| Formula | Space group | Case | Functional | Result |
|---|---|---|---|---|
| Nb2PtNi | P21/m | - | r²SCAN | ⟨d_NN⟩ (Nb site, 7-fold coordination) 2.722 Å |
| Cu1 Ta1 | Pm-3m | - | vdW-DF3-opt1 | cell volume per atom 15 A^3/atom |
| Cd1 Pb1 Se2 | P63mc | -4.5% uniaxial strain along [11-20] | GLLB-SC | electron effective mass m* 0.30 mₑ |
| TiNi4Al5 | P4/mmm | +2% biaxial strain in the (001) plane | HSE06 | density of electronic states g(E) within roughly 0.2 eV on either side of the Fermi level 0.287 states/eV per atom |